{"compound": "BP (110) [F-43m] covered by PtSi (101) [Pnma]", "method": "r²SCAN+rVV10", "remark": "this method failed a lab check: work of separation", "W_sep [J/m²]": 1.93}
{"compound": "Cmc21 Bi2GeO5(110) on I-42d CuGaSe2(110)", "method": "r²SCAN+rVV10", "W_sep [J/m²]": 0.903, "d_min (film–substrate) [angstrom]": 1.90, "interfacial dipole [eV]": -2.01}
{"compound": "Ru (10-10) [P63/mmc] covered by CoAl (110) [Pm-3m]", "method": "r²SCAN+rVV10", "W_sep [J/m²]": 4.66, "d_min (film–substrate) [angstrom]": 2.17, "contact potential difference Φ(CoAl) − Φ(Ru) [eV]": 0.164}
{"compound": "WN (0001) [P-6m2] covered by Pd2Si (11-21) [P-62m]", "method": "r²SCAN+rVV10", "W_sep [J/m²]": 4.63, "d_min (film–substrate) [angstrom]": 2.49, "contact potential difference Φ(Pd2Si) − Φ(WN) [eV]": -0.256}
{"compound": "Pm-3m ScPt3(100) on Fm-3m LiF(100), fit 2", "method": "r²SCAN+rVV10", "remark": "this method failed a lab check: work of separation", "W_sep [J/m²]": 0.492}
{"compound": "Pm-3m TiRe(100) on P-3m1 BaMg2As2(10-11), fit 2", "method": "r²SCAN+rVV10", "remark": "this method failed a lab check: work of separation", "W_sep [J/m²]": 1.95}
{"compound": "VIr3 (110) [Pm-3m] covered by Ir (110) [Fm-3m], fit 2", "method": "r²SCAN+rVV10", "W_sep [J/m²]": 7.48, "d_min (film–substrate) [angstrom]": 2.67, "contact potential difference Φ(Ir) − Φ(VIr3) [eV]": 0.814}
{"compound": "BaMg2As2 (0001) [P-3m1] covered by BaTiO3 (010) [Amm2]", "method": "r²SCAN+rVV10", "W_sep [J/m²]": 0.958, "d_min (film–substrate) [angstrom]": 1.95, "interfacial dipole [eV]": -0.423}
{"compound": "Gd2Ti2O7 (100) [Fd-3m] covered by La2SiO5 (100) [P21/c], fit 2", "method": "r²SCAN+rVV10", "W_sep [J/m²]": 1.39, "d_min (film–substrate) [angstrom]": 1.82, "interfacial dipole [eV]": -0.622}
{"compound": "ScPd3 (110) [Pm-3m] covered by Ni3N (0001) [P6322]", "method": "r²SCAN+rVV10", "W_sep [J/m²]": 3.43, "d_min (film–substrate) [angstrom]": 2.36, "contact potential difference Φ(Ni3N) − Φ(ScPd3) [eV]": 0.828}
{"compound": "Ru (10-10) [P63/mmc] covered by Ru4Si3 (010) [Pnma]", "method": "r²SCAN+rVV10", "W_sep [J/m²]": 4.94, "d_min (film–substrate) [angstrom]": 2.31, "contact potential difference Φ(Ru4Si3) − Φ(Ru) [eV]": -0.0132}
{"compound": "Al2O3 (0001) [R-3c] covered by Y6WO12 (10-11) [R-3]", "method": "r²SCAN+rVV10", "W_sep [J/m²]": 2.60, "d_min (film–substrate) [angstrom]": 1.72, "interfacial dipole [eV]": -0.800}
{"compound": "Ga2O3 (100) [C2/m] covered by BaZrO3 (100) [Pm-3m]", "method": "r²SCAN+rVV10", "W_sep [J/m²]": 1.85, "d_min (film–substrate) [angstrom]": 2.02, "interfacial dipole [eV]": -1.43}
{"compound": "CuSe2 (010) [Pnnm] covered by MoN (11-20) [P63mc]", "method": "r²SCAN+rVV10", "W_sep [J/m²]": 2.18, "d_min (film–substrate) [angstrom]": 1.95, "contact potential difference Φ(MoN) − Φ(CuSe2) [eV]": -0.861}
{"compound": "Pm-3m VIr3(100) on Cmce Bi2TeO6(010)", "method": "r²SCAN+rVV10", "remark": "this method failed a lab check: work of separation", "W_sep [J/m²]": 3.70}
{"compound": "As2Te3 (001) [C2/m] covered by ZrO2 (111) [Fm-3m]", "method": "r²SCAN+rVV10", "W_sep [J/m²]": 0.297, "d_min (film–substrate) [angstrom]": 2.74, "interfacial dipole [eV]": 0.133}